- thermal ALD of NiSi on Ni/Si-terminated NiSi(111) from NiCl2, then SiHCl3, then H2, doses: 10 Pa for 2 s then 100 Pa for 10 s then 100 Pa for 10 s, with 5 s purges: a mean-field microkinetic model on RPBE//rev-vdW-DF2 (worse than guessing on published processes) (remark: this model missed its lab check; growth may be false or begin too cold, as the functionals may put it too far downhill; growth from the precursor alone may be false; no growth of NiSi; not yet steady; a gap in growth may be false, as a full layer can jam in the model) net Ni growth per cycle (400 °C) 0.059 atoms/nm², net Si growth per cycle (400 °C) -0.0075 atoms/nm²